Computed values

Q: What does r2SCAN+rVV10 give for the reaction In(dmae)2* + F* → In vacancy + InF(dmae)2(g) (dmae = 2-dimethylaminoethoxide) at a top In atom (originally bonded to 6 F) on InF3 surface with (01-12) orientation (A = 1.17 nm² per surface cell) (remark: not checked against measurements)?
A: The E_des of the etch product is 4.97 eV.

Task: estimate the RPBE//r2SCAN+rVV10 result for the reaction Ga(HCOO)* + 2 F* → GaF2(HCOO)(g) at the added Ga atom (originally bonded to 6 F) on GaF3(01-12) with one added GaF3 unit (2.01 nm² cell) (remark: not checked against measurements; a state may be metastable).
Answer: E_des of the etch product 0.95 eV